Calculated properties

lanthanum copper gallium germanide La2Cu3GaGe4 [P-4m2, tetragonal], neutral point defect Ga_Ge (site 2 of 3), 30-atom supercell / r2SCAN / average displacement of first-nearest-neighbor atoms away from the defect site: 0.001 Å / largest displacement of a host atom: 0.051 Å
hafnium zirconium tin nitride HfZr3Sn2N2 [P3m1, trigonal], neutral point defect Zr_Hf, 32-atom supercell / r2SCAN / average displacement of first-nearest-neighbor atoms away from the defect site: 0.047 Å / largest displacement of a host atom: 0.047 Å
copper iridium sulfide CuIrS2 [P21/m, monoclinic], neutral point defect Ir_S (site 2 of 2), 32-atom supercell / PBEsol / average displacement of first-nearest-neighbor atoms away from the defect site: 0.075 Å / largest displacement of a host atom: 0.241 Å
Mo5Ge3C [P63/mcm], neutral Ge vacancy, 36-atom cell / r2SCAN / average displacement of first-nearest-neighbor atoms away from the defect site: -0.051 Å / largest displacement of a host atom: 0.124 Å
intermetallic MoNi14Ga [P4/mmm, tetragonal], neutral point defect V_Ni (site 2 of 5), 32-atom supercell / r2SCAN / average displacement of first-nearest-neighbor atoms away from the defect site: -0.023 Å / largest displacement of a host atom: 0.045 Å
Zn3GaO4 [I-42m], neutral Ga vacancy, 32-atom cell / r2SCAN / average displacement of first-nearest-neighbor atoms away from the defect site: 0.248 Å / largest displacement of a host atom: 0.249 Å
intermetallic Ti2CoCuAl4 [R-3m, rhombohedral], neutral point defect V_Al (8-fold site), 32-atom supercell / r2SCAN / average displacement of first-nearest-neighbor atoms away from the defect site: -0.315 Å / largest displacement of a host atom: 0.820 Å
Ag2SnSiTe4 [Fmm2, orthorhombic], neutral point defect V_Sn, 32-atom supercell / r2SCAN / average displacement of first-nearest-neighbor atoms away from the defect site: -0.136 Å / largest displacement of a host atom: 0.241 Å
Ga4PAs2Sb [P-4m2], neutral Sb vacancy, 32-atom cell / r2SCAN / average displacement of first-nearest-neighbor atoms away from the defect site: -0.236 Å / largest displacement of a host atom: 0.248 Å
Ti2Fe2Rh2GaAl [P-4m2, tetragonal], neutral point defect Fe_Ti (site 1 of 2), 32-atom supercell / r2SCAN (remark: doubtful) / average displacement of first-nearest-neighbor atoms away from the defect site: -0.018 Å / largest displacement of a host atom: 0.029 Å
InAlAsSb [Cm, monoclinic], neutral point defect V_Sb (site 1 of 4), 32-atom supercell / r2SCAN / average displacement of first-nearest-neighbor atoms away from the defect site: -0.303 Å / largest displacement of a host atom: 1.298 Å
calcium ruthenium phosphide CaRu6P4 [P-6m2, hexagonal], neutral point defect V_Ru (4-fold site), 33-atom supercell / r2SCAN / average displacement of first-nearest-neighbor atoms away from the defect site: 0.068 Å / largest displacement of a host atom: 0.152 Å
rubidium silver chloride Rb2AgCl7 [C2/m, monoclinic], neutral point defect V_Rb, 40-atom supercell / r2SCAN / average displacement of first-nearest-neighbor atoms away from the defect site: 0.104 Å / largest displacement of a host atom: 0.251 Å
Hf2Pd2Cu2InGa [P-4m2, tetragonal], neutral point defect In_Ga, 32-atom supercell / r2SCAN / average displacement of first-nearest-neighbor atoms away from the defect site: 0.076 Å / largest displacement of a host atom: 0.080 Å
ZrFe2Si [Fm-3m], neutral Zr vacancy, 32-atom cell / r2SCAN / average displacement of first-nearest-neighbor atoms away from the defect site: -0.363 Å / largest displacement of a host atom: 0.363 Å
Ba3NiSb2O9 [P-3m1, trigonal], neutral point defect V_Sb, 30-atom supercell / r2SCAN (remark: doubtful: the cell may not be fully relaxed) / average displacement of first-nearest-neighbor atoms away from the defect site: 0.260 Å / largest displacement of a host atom: 0.377 Å
CuPt-ordered Ga2PAs, neutral point defect Ga_P, 28-atom supercell / r2SCAN / average displacement of first-nearest-neighbor atoms away from the defect site: 0.076 Å / largest displacement of a host atom: 0.188 Å
Lu4Se3S [Pm-3m, cubic], neutral point defect S_Se, 32-atom supercell / r2SCAN / average displacement of first-nearest-neighbor atoms away from the defect site: -0.153 Å / largest displacement of a host atom: 0.166 Å
SrCaTe4 [P4/nbm], neutral Sr vacancy, 24-atom cell / r2SCAN / average displacement of first-nearest-neighbor atoms away from the defect site: -0.018 Å / largest displacement of a host atom: 0.169 Å
thallous bromide [Cmcm, orthorhombic], neutral point defect V_Tl, 24-atom supercell / r2SCAN+rVV10 (remark: doubtful: the result may have an error that comes from the set-up or the analysis) / average displacement of first-nearest-neighbor atoms away from the defect site: -0.015 Å
scandium niobium cobalt antimonide ScNbCo2Sb2 [Pmn21, orthorhombic], neutral point defect Nb_Sb (4-fold site), 24-atom supercell / r2SCAN / average displacement of first-nearest-neighbor atoms away from the defect site: -0.139 Å / largest displacement of a host atom: 0.141 Å
Y5PtS4 [I4/mmm], neutral Y vacancy (next to 1 Pt and 5 S), 30-atom cell / PBEsol / average displacement of first-nearest-neighbor atoms away from the defect site: 0.033 Å / largest displacement of a host atom: 0.114 Å
tin tantalum niobium oxide SnTaNbO6 [Cm, monoclinic], neutral point defect V_O (site 6 of 6), 27-atom supercell / HSE06 / average displacement of first-nearest-neighbor atoms away from the defect site: -0.155 Å / largest displacement of a host atom: 0.943 Å
Sn4S5Te3 [P3m1], neutral S vacancy (site 3 of 5), 36-atom cell / r2SCAN+D3(BJ) / average displacement of first-nearest-neighbor atoms away from the defect site: 0.188 Å / largest displacement of a host atom: 0.197 Å